Crystal, Space group, Case, Theory, Remark, Result
2H-tungsten(IV) sulfide, P6₃/mmc, C(W), G₀W₀@r²SCAN + r²SCAN+rVV10 relaxation energies, not converged with the cell's size; not checked against measurements, acceptor ionization energy (0/−) 0.65 eV
InGaZnO₄ (indium gallium zinc oxide), P2/m, "W(Ga), no cation disorder, net spin moment per supercell 0 μB in charge state +3 and 1 μB in charge state +2", r2SCAN meta-GGA, this method missed its lab check, E(3+/2+) - E_VBM 1.46 eV; E_CBM - E(3+/2+) 0.34 eV
wurtzite aluminium nitride, P6₃mc, "Ti(Al), ground-state structure at each charge state q", DD-r²SCAN, not checked against measurements, "E(+/0) - E_VBM 3.96 eV; pressure dependence of the (+1/0) level above E_V, d(E_T − E_V)/dP 14 meV/GPa; pressure coefficient of E_C − ε(+1/0) 30 meV/GPa"
monoclinic hafnium(IV) oxide, -, "(Ti(Hf) + Oᵢ) complex, ground-state structure at each charge state q", r2SCAN meta-GGA, not checked against measurements, "E(+/0) - E_VBM 0.54 eV; pressure dependence of the (+1/0) level above E_V, d(E_T − E_V)/dP -36 meV/GPa; pressure coefficient of E_C − ε(+1/0) 42 meV/GPa"
α-TeO2, P41212, interstitial Al, HSE06 hybrid DFT, a lower state may be missing; the host's gap may be too narrow; this method missed its lab check, E(3+/+) - E_VBM 2.18 eV; E_CBM - E(3+/+) 2.03 eV
4H-SiC, P63mc, "interstitial W, net spin 1 μB at charge +1 and 0 μB at charge 0", HSE06 hybrid DFT, -, E(+/0) - E_VBM 1.96 eV; donor ionization energy (+/0) 1.18 eV
α-Al2O3, R-3c, "interstitial C, net spin 1 μB at charge -1 and 0 μB at charge -2", r2SCAN meta-GGA, this method missed its lab check, E(−/2−) - E_VBM 4.70 eV; E_CBM - E(−/2−) 2.45 eV
HfZrO4, P21, "interstitial P, an ordered alloy", r²SCAN with HSE06 band edges, a lower state may be missing; the guest may have taken a host atom's site; the host's gap may be too narrow, E(−/3−) - E_VBM 3.89 eV; E_CBM - E(−/3−) 1.81 eV
diamond cubic Si, Fd-3m, "vacancy of Si, net spin 1 μB at charge -1 and 0 μB at charge -2", r2SCAN meta-GGA, the spin is unsure; this method missed its lab check, E(−/2−) - E_VBM 0.72 eV; E_CBM - E(−/2−) 0.05 eV
wurtzite GaN, P63mc, "interstitial Ag, net spin 1 μB at charge +2 and 0 μB at charge +1", r2SCAN meta-GGA, one charge would lose its carrier to a band; this method missed its lab check, E(2+/+) - E_VBM -0.14 eV; E_CBM - E(2+/+) 2.50 eV
BN (boron nitride), F4̄3m, F(N), r²SCAN with HSE06 band edges, the host's gap may be too narrow, E(2+/+) - E_VBM 3.97 eV; E_CBM - E(2+/+) 1.82 eV; E(+/0) - E_VBM 4.89 eV; donor ionization energy (+/0) 0.90 eV
alpha-quartz SiO2, P3221, N on O's site, r²SCAN with HSE06 band edges, the host's gap may be too narrow; this method missed its lab check, E(+/0) - E_VBM 1.40 eV; donor ionization energy (+/0) 6.40 eV; acceptor ionization energy (0/−) 3.80 eV; E_CBM - E(0/−) 3.99 eV
rhombohedral moly disulfide, -, Cu(Mo), r²SCAN+rVV10 with HSE06 band edges, less sure for a partly filled d or f shell; this method missed its lab check, acceptor ionization energy (0/−) 0.47 eV; E_CBM - E(0/−) 0.96 eV; E(−/2−) - E_VBM 1.07 eV; E_CBM - E(−/2−) 0.35 eV
β-Si3N4, P63/m, Pd on Si's site, DD-RSH-CAM, less sure for a partly filled d or f shell, E(2−/3−) - E_VBM 4.91 eV; E_CBM - E(2−/3−) 1.97 eV; E(3−/4−) - E_VBM 5.48 eV; E_CBM - E(3−/4−) 1.40 eV
monoclinic ZrO2, P21/c, "As on O's site, on the 4e site with 3 Zr + 1 O neighbours at a mean 2.21 Å", G₀W₀@r²SCAN + r²SCAN relaxation energies, an unsure finite-size correction; the host's gap may be too narrow; not converged with the cell's size; not checked against measurements, E(5+/3+) - E_VBM 2.12 eV
beta-gallium sesquioxide, -, Ptᵢ, HSE06 hybrid DFT, "a lower state may be missing; spin-orbit coupling matters here, and is left out; less sure for a partly filled d or f shell; the host's gap may be too narrow; this method missed its lab check", E(4+/2+) - E_VBM 1.76 eV; E_CBM - E(4+/2+) 2.46 eV; E(2+/0) - E_VBM 2.55 eV; E_CBM - E(2+/0) 1.68 eV